DFT results

r2SCAN gives Si: silicon with 1 O and 2 H added, and 1 Si removed, structure fec2b9 an energy referenced to the starting point of -1.57 eV.

r2SCAN predicts that HfO2: polar orthorhombic HfO2 with 1 Al, 1 La and 1 O added, and 2 Hf removed, in charge state −2, structure 9a4edd has an energy referenced to the starting point of -0.29 eV.

PBEsol gives SiC: 4H-SiC with 1 Al and 3 C added, and 3 Si removed, structure 881572 an energy referenced to the starting point of -1.12 eV.

PBEsol gives MoTe2: monolayer MoTe2 with 1 N, 1 O and 1 H added, and 1 Mo removed, structure 7a42e6 an energy referenced to the starting point of 1.20 eV.